Computed values

With DFT-r2SCAN, we obtain for ScTa3O9 [P21/m, no. 11] a crystallographic density Dx of 7.97 g cm⁻³, a signed distance to the hull of all other phases (positive above) of 43 meV/atom and a cohesive energy of the solid of 7.34 eV per atom.
With DFT-r2SCAN, we obtain for Ba5Mg4Zn4 [I4/m, no. 87] a crystallographic density Dx of 4.11 g cm⁻³, a signed distance to the hull of all other phases (positive above) of 30 meV/atom, a cohesive energy of the solid of 1.89 eV per atom and a total density of states (TDOS) at EF of 0.77 per eV per atom.
Calculations on TbB2C2 [P4/mbm, no. 127] with DFT-r2SCAN yield a crystallographic density Dx of 6.62 g cm⁻³, a signed distance to the hull of all other phases (positive above) of -58 meV/atom and a total density of states (TDOS) at EF of 0.18 per eV per atom.
With DFT-r2SCAN, we obtain for cesium bismuth molybdate [Pccm, no. 49] a crystallographic density Dx of 5.44 g cm⁻³, a signed distance to the hull of all other phases (positive above) of -17 meV/atom and a cohesive energy of the solid of 5.14 eV per atom.